Computed values

r2SCAN gives TiGe2 on InAlAs2 (110) an interface energy per unit area of 0.89 J m-2.
r²SCAN+rVV10 predicts that a Pnma YScO3 (001)/R-3m CaCN2 (11-20) stack has a work of separation W_sep of 1.47 J m-2, a shortest interatomic distance across the interface of 2.15 Å and a dipole potential step across the interface of 0.99 eV.
r²SCAN+rVV10 predicts that a P63/mmc NiSb (0001)/P63/mmc YSF (0001) stack (remark: this method failed a lab check: work of separation) has a work of separation W_sep of 1.02 J m-2.
r²SCAN+rVV10 with HSE06 band edges gives a Pm-3m ZrRu (100) contact to P42/mnm GeO2 (100) (remark: this method failed a lab check: a barrier's change between two metals on one substrate) an Ec − EF at the interface of 0.00 eV and an EF − Ev at the interface of 3.75 eV.